{"formula": "low-cristobalite SiO2(101) (single-silanol coverage: 4.9 nm⁻²)", "case": "band of the Si-O stretch of OH bonded to Si (mixed with the motion of the slab's own bonds; bend of OH bonded to Si; 5 modes per cell) at the reacting site before the step Ta-O-H* + HfCl4 → Ta-O-HfCl3* + HCl (earlier: TaCl5 binds at O-H and loses Cl as HCl, then H2O replaces the grafted group's Cl with OH, releasing HCl (four times)), cell area 1.6 nm²", "xc": "r²SCAN+rVV10", "remark": "such values missed their lab check in r2SCAN+rVV10", "minimum harmonic wavenumber among the band's modes [cm⁻¹]": 894, "harmonic frequency ω of the band's highest-frequency mode [cm⁻¹]": 978, "harmonic frequency (E ⊥ surface) [cm⁻¹]": 938, "harmonic wavenumber for an electric field parallel to the surface [cm⁻¹]": 950}
{"formula": "Si(110) surface with all other sites capped by H", "case": "band of the Si-Cl stretch of Cl bonded to Si (2 modes per cell) at the reacting site after the step SiH2Cl2(g) → SiH2Cl* + Cl* (at two bonded surface atoms (bare Si and bare Ge)), cell area 1.3 nm²", "xc": "r²SCAN+rVV10", "remark": "the product may have lower forms", "minimum harmonic wavenumber among the band's modes [cm⁻¹]": 510, "harmonic frequency ω of the band's highest-frequency mode [cm⁻¹]": 540, "harmonic frequency (E ⊥ surface) [cm⁻¹]": 539, "harmonic wavenumber for an electric field parallel to the surface [cm⁻¹]": 526}
{"formula": "bare buckled-dimer Ge(100)-p(2×2) surface", "case": "band of the rock of CH3 bonded to C (mixed with the rock of CH3 bonded to N; C-C stretch of CH3 bonded to C; the highest in wavenumber of 3 such; 5 modes per cell) at the reacting site after the step Hf(NEtMe)4 → Hf(NEtMe)3* + NEtMe*, cell area 1.3 nm²", "xc": "r²SCAN+rVV10", "remark": "the product may have lower forms", "minimum harmonic wavenumber among the band's modes [cm⁻¹]": 1056, "harmonic frequency ω of the band's highest-frequency mode [cm⁻¹]": 1092, "harmonic frequency (E ⊥ surface) [cm⁻¹]": 1072, "harmonic wavenumber for an electric field parallel to the surface [cm⁻¹]": 1063}